Simulation summary

formula & space group & theory & result & expt. \\
\hline
Na$_3$CoF$_7$ & Cm, monoclinic & r2SCAN+U shifted to the HSE06 gap & refractive index at 589 nm (at 22° from c) 1.62; refractive index at 589 nm (along b) 1.70; refractive index at 589 nm (at 48° from a) 4.09 & - \\
BaTaSbO6 & P-31c & r2SCAN shifted to the HSE06 gap & refractive index at 589 nm (across c) 1.92; refractive index at 589 nm (along c) 1.84 & - \\
Na$_2$NpF$_8$ & I4/mmm, tetragonal & r2SCAN shifted to the HSE06 gap & refractive index at 589 nm (across c) 1.62; refractive index at 589 nm (along c) 1.67 & - \\
yellow TlI & - & r2SCAN+rVV10 shifted to the HSE06 gap & refractive index at 589 nm (along a) 2.72; refractive index at 589 nm (along b) 2.78; refractive index at 589 nm (along c) 2.87 & refractive index 2.78 (at 550 nm), refractive index 2.78 (at 589 nm, 298 K) \\
NaSbTeSe & R3m, rhombohedral & r2SCAN+rVV10 shifted to the HSE06 gap & refractive index at 589 nm (across c) 5.14; refractive index at 589 nm (along c) 3.78 & - \\
hexagonal YPO$_4$ & P6$_2$22, hexagonal & r2SCAN shifted to the HSE06 gap & refractive index at 589 nm (across c) 1.64; refractive index at 589 nm (along c) 1.69 & YPO4 (xenotime, I41/amd): refractive index 1.721 (at 589 nm, in the basal plane), refractive index 1.816 (at 589 nm, along c, natural mineral) \\
C$_{10}$H$_{11}$NO$_2$S & P$\bar{1}$, triclinic & r2SCAN+rVV10 shifted to the HSE06 gap & refractive index at 589 nm (at 29° from b) 1.56; refractive index at 589 nm (at 32° from a) 1.89; refractive index at 589 nm (at 27° from c) 2.36 & - \\
Ce(SH)$_2$Br & P2$_1$/m, monoclinic & r2SCAN shifted to the HSE06 gap & refractive index at 589 nm (nearly perpendicular to the bc plane) 1.98; refractive index at 589 nm (along c) 1.99; refractive index at 589 nm (at 3° from b) 2.01 & - \\
LaAg$_3$F$_{12}$ & R$\bar{3}$c, rhombohedral & r2SCAN shifted to the HSE06 gap & refractive index at 589 nm (across c) 2.11; refractive index at 589 nm (along c) 1.53 & - \\
BiGaTe & Cm & r2SCAN shifted to the HSE06 gap+SOC & refractive index at 589 nm (along b) 3.72; refractive index at 589 nm (at 29° from c) 3.77; refractive index at 589 nm (at 55° from a) 3.86 & - \\
CsZnGaBr$_4$ & P2$_1$/m, monoclinic & r2SCAN+rVV10 shifted to the HSE06 gap & refractive index at 589 nm (along b) 1.97; refractive index at 589 nm (at 53° from c) 2.00; refractive index at 589 nm (at 28° from a) 2.04 & - \\
C$_{15}$H$_{20}$BrNO$_3$ & P2$_1$, monoclinic & r2SCAN+rVV10 shifted to the HSE06 gap & refractive index at 589 nm (at 11° from c) 1.59; refractive index at 589 nm (along b) 1.72; refractive index at 589 nm (at 29° from a) 1.82 & - \\
CsLaMgSe3 & Cmcm & r2SCAN+rVV10 shifted to the HSE06 gap & refractive index at 589 nm (along a) 2.33; refractive index at 589 nm (along b) 2.20; refractive index at 589 nm (along c) 2.30 & - \\
Sr3CaBr6Cl2 & C2/m & r2SCAN+rVV10 shifted to the HSE06 gap & refractive index at 589 nm (at 19° from c) 1.72; refractive index at 589 nm (at 16° from a) 1.75; refractive index at 589 nm (along b) 1.75 & - \\
cinnabar (HgS) & P3$_2$21, trigonal & r2SCAN+rVV10 shifted to the HSE06 gap & refractive index at 589 nm (across c) 2.89; refractive index at 589 nm (along c) 3.16 & refractive index 2.85 (cinnabar, single crystal, at 589 nm, in the basal plane), refractive index 3.201 (α, at 589 nm, along c, 298 K) \\
YTiTaO$_6$ & P$\bar{3}$1c, trigonal & r2SCAN shifted to the HSE06 gap & refractive index at 589 nm (across c) 2.18; refractive index at 589 nm (along c) 2.04 & - \\
ZnB2S4O16 & No. 14 & r2SCAN shifted to the HSE06 gap & refractive index at 589 nm (at 57° from a) 1.59; refractive index at 589 nm (along b) 1.60; refractive index at 589 nm (at 29° from c) 1.62 & - \\
BaCu$_2$SiSeS$_3$ & P1, triclinic & r2SCAN shifted to the HSE06 gap & refractive index at 589 nm (at 28° from c) 2.33; refractive index at 589 nm (at 13° from a) 2.53; refractive index at 589 nm (at 41° from b) 2.56 & - \\
C12H14Cl2O4 & C2/c & r2SCAN+rVV10 shifted to the HSE06 gap & refractive index at 589 nm (at 53° from c) 1.54; refractive index at 589 nm (at 30° from a) 1.76; refractive index at 589 nm (along b) 2.14 & - \\
K2P & R-3m & r2SCAN+rVV10 shifted to the HSE06 gap & refractive index at 589 nm (across c) 2.16; refractive index at 589 nm (along c) 3.58 & - \\
Ba$_4$Mn$_3$AmO$_{12}$ & R$\bar{3}$m, rhombohedral & r2SCAN+U shifted to the HSE06 gap & refractive index at 589 nm (across c) 2.29; refractive index at 589 nm (along c) 2.39 & - \\
CrPaS$_4$ & C2/c, monoclinic & r2SCAN shifted to the HSE06 gap & refractive index at 589 nm (along c) 2.88; refractive index at 589 nm (perpendicular to the bc plane) 3.28; refractive index at 589 nm (along b) 3.29 & - \\
Ba$_5$Ir$_2$O$_{10}$ & C222$_1$, orthorhombic & r2SCAN shifted to the HSE06 gap & refractive index at 589 nm (along a) 1.71; refractive index at 589 nm (along b) 1.81; refractive index at 589 nm (along c) 3.08 & - \\
Na$_4$PbSi$_2$Te$_6$ & C2, monoclinic & r2SCAN+rVV10 shifted to the HSE06 gap & refractive index at 589 nm (perpendicular to the ab plane) 2.89; refractive index at 589 nm (along b) 3.17; refractive index at 589 nm (along a) 3.18 & - \\
Rb$_2$TlCrBr$_6$ & P2$_1$/c, monoclinic & r2SCAN+U+rVV10 shifted to the HSE06 gap & refractive index at 589 nm (at 5° from a) 2.17; refractive index at 589 nm (along b) 2.22; refractive index at 589 nm (nearly perpendicular to the ab plane) 2.24 & - \\
FeSeO$_4$ & Cmcm, orthorhombic & r2SCAN+U shifted to the HSE06 gap & refractive index at 589 nm (along a) 1.92; refractive index at 589 nm (along b) 1.89; refractive index at 589 nm (along c) 1.92 & - \\
PbPmInBr6 & P-31c & r2SCAN+rVV10 shifted to the HSE06 gap & refractive index at 589 nm (across c) 2.17; refractive index at 589 nm (along c) 2.12 & - \\
CsPb$_2$VBr$_8$ & P$\bar{1}$, triclinic & r2SCAN+U+rVV10 shifted to the HSE06 gap & refractive index at 589 nm (nearly perpendicular to the ac plane) 2.09; refractive index at 589 nm (at 11° from c) 2.13; refractive index at 589 nm (nearly perpendicular to the bc plane) 2.20 & - \\
Tl$_5$AcS$_4$ & C2/m, monoclinic & r2SCAN+rVV10 shifted to the HSE06 gap & refractive index at 589 nm (at 12° from a) 3.57; refractive index at 589 nm (along b) 3.70; refractive index at 589 nm (at 37° from c) 3.94 & - \\
Ac$_2$MgZrO$_6$ & P2$_1$/c, monoclinic & r2SCAN shifted to the HSE06 gap & refractive index at 589 nm (at 23° from c) 2.04; refractive index at 589 nm (along b) 2.04; refractive index at 589 nm (at 12° from a) 2.06 & - \\
SrMg$_2$FeH$_8$ & P$\bar{3}$m1, trigonal & r2SCAN shifted to the HSE06 gap & refractive index at 589 nm (across c) 1.99; refractive index at 589 nm (along c) 1.97 & - \\
C$_{38}$H$_8$F$_{20}$Mo$_2$N$_2$O$_8$ & P$\bar{1}$, triclinic & r2SCAN+rVV10 shifted to the HSE06 gap & refractive index at 589 nm (at 28° from c) 1.79; refractive index at 589 nm (at 38° from b) 2.29; refractive index at 589 nm (at 59° from b) 2.78 & - \\